Calculated properties

ScRu2RhGa4 in R-3m, Si_Ga (next to 6 Ga, 3 Rh, 4 Ru and 1 Sc), sublattice concentration 1/16 by DFT-PBEsol -> density of states within about 0.4 eV of the Fermi level 0.335 states/eV per atom
Ba6IrO2 in C2/m, Sr_Ba (next to 3 O), sublattice concentration 1/18 by rev-vdW-DF2 -> substitution energy -0.07 eV
PtGeS2Se in C2/m, P_S (2-fold site), 8.33% P doping by GW (G0W0 from r2SCAN) -> calculated gap between filled and empty levels 0.782 eV
Fe5Co6Al in Immm, (001) facet, film 17.9 angstroms in thickness by hybrid DFT (HSE06) -> calculated band gap 0.00 eV
RuFeIr3 in C2/m by hybrid DFT (HSE06) -> density of states within about 0.2 eV of the Fermi level 0.605 states/eV per atom, spin polarisation near the Fermi level -2.43 %, largest spin moment on one atom 3.437 μB
InGa4As5 in I-4m2 by DFT (r2SCAN) -> volume 23.8 Å³/atom
La2NiTiO6 in R-3, (11-20) surface, 11.1 Å film by HISS (remark: not the ground state) -> calculated band gap 4.86 eV
PtPd4Cu3 in Pmma, Va_Pt^{×}, relative to the pure elements, supercell of 32 atoms by optB88-vdW (remark: doubtful: it includes the strain energy of another functional's geometry) -> defect formation energy 1.24 eV
La2Pt3NiSi4 in P-4m2, Va_Pt^{×} (4-fold site), relative to the pure elements, supercell of 30 atoms by DFT (r2SCAN) -> defect formation energy 2.69 eV
HgZnSn2Sb4 in I-4, Al_Sn (site 2 of 2), sublattice concentration 1/8 by DFT (r2SCAN) -> lattice constant a 6.387 Å, lattice constant c 12.82 Å, mean distance from the doped site to its 4 nearest neighbours 2.693 Å, change in volume per atom -1.594 %
WSnS2Te2 in Cm, sheet, 2 layers by DFT (r2SCAN) (remark: doubtful) -> work function 5.41 eV
BaSn2Te3 in Pmc21, (110) facet, film 4.1 angstroms in thickness by DFT (LDA) -> ionization energy 4.70 eV
NbWMn4 in F-43m, Mo substituting for W, 1 in 4 by DFT (r2SCAN) -> density of states within about 0.4 eV of the Fermi level 1.010 states/eV per atom, spin polarisation near the Fermi level 37.57 %, largest spin moment on one atom 1.917 μB
Fe3SnGe in R-3m, (10-11) surface, 17.0 Å film by DFT-PBEsol -> density of states within about 0.2 eV of the Fermi level 0.686 states/eV per atom, spin polarisation near the Fermi level -2.20 %, largest spin moment on one atom 2.183 μB
NbIr8 in I4/mmm by DFT (r2SCAN) -> volume 14.5 Å³/atom
CaPt4Ge2 in P42/mnm, Ge_i^{×}, supercell size: 28 atoms by DFT (r2SCAN) -> density of states within about 0.4 eV of the Fermi level 0.362 states/eV per atom
Ta2PdAl3 in P63/mmc, Al_Pd^{×}, supercell size: 36 atoms by DFT (r2SCAN) -> density of states within about 0.4 eV of the Fermi level 0.327 states/eV per atom
B2 PdAl, Nb_Pd, sublattice concentration 1/16 by optPBE-vdW -> density of states within about 0.4 eV of the Fermi level 0.366 states/eV per atom
thenardite-type Cd2SiO4, Va_Si^{×}, supercell size: 28 atoms by hybrid DFT (HSE06) (remark: doubtful) -> calculated widest gap near the Fermi level 0.913 eV
vacancy-ordered double perovskite Rb2TiCl6 by vdW-DF -> energy of formation -2.19 eV/atom; vs experiment: formation enthalpy -1767 kJ/mol
MgCd5Y3Ag3 in Imm2 by hybrid DFT (HSE06) -> calculated band gap 0.00 eV
HfTiSnS6 in R3 by PET-OMat-S+D3(BJ) (machine-learned potential) -> shear modulus (Hill average) 25.58 GPa, Young's modulus (Hill average) 64.15 GPa, elastic constant C11 123.8 GPa, elastic constant C12 39.51 GPa, elastic constant C13 15.50 GPa, elastic constant C33 50.05 GPa
TaCo4Al3 in I4/mmm by r2SCAN+rVV10 -> net moment 0.28 μB/atom
Sr2HgPBi in P-1, Sn_Bi, sublattice concentration 1/6 by rev-vdW-DF2 -> calculated gap between filled and empty levels 0.000 eV